Calculated properties

crystal	symmetry	system	functional	theoretical electronic band gap [eV]
Hf2Ba2KSbO9	#164	-	DFT (r2SCAN)	4.49
KCaCl3	Pm-3m	-	r2SCAN+rVV10	5.45
U3RaRb4O12	#42	no spin	r2SCAN+rVV10	2.16
Pb2Hf3C2	#166	no spin	DFT (r2SCAN)	0.00